DFT results

a-InGaZnO4 (cooling rate 270 K/ps), O atom (bonded to 2 In, 1 Ga and 1 Zn; to 1 In, 1 Ga and 1 Zn without the defect; 3.81 Å from the defect) at an O vacancy (charge 0; the missing O was bonded to 1 In, 1 Ga and 2 Zn; nearest metals In at 1.6 Å, Zn at 1.8 Å, Ga at 2.3 Å, Zn at 2.8 Å and Ga at 3.4 Å)
functional: DFT-r2SCAN
remark: such values missed their lab check; a learned potential made the glass
quadrupole coupling C_Q of ¹⁷O: -3.20 MHz
field-gradient asymmetry η: 0.49